Calculated properties

Q: What does r2SCAN give for Sr₂MgAg₃As₄ [P4̄m2]?
A: The interband ε2 (0.5 eV) is 16, the interband ε2 (0.75 eV) is 8.3, the interband ε2 (1 eV) is 4.2, the interband ε2 (1.25 eV) is 4.0, the interband ε2 (1.5 eV) is 3.2 and the interband ε2 (2 eV) is 5.6.

Task: estimate the r2SCAN+rVV10 result for SrCa₂Te₃ [Immm].
Answer: bulk over shear modulus 1.55, longitudinal sound speed 4.04 km/s, transverse sound speed 2.38 km/s, mean sound speed 2.64 km/s, Debye temperature 243 K and minimum lattice thermal conductivity 0.47 W/(m K)

Task: estimate the r2SCAN result for Y3FeSe [P21/m].
Answer: energy of formation -0.73 eV/atom

Q: What does r2SCAN+rVV10 give for CuAlP₂Se₆ [R3]?
A: The electron mass (in the ab plane) is 0.15 m_e and the electron mass (along c) is 1.7 m_e.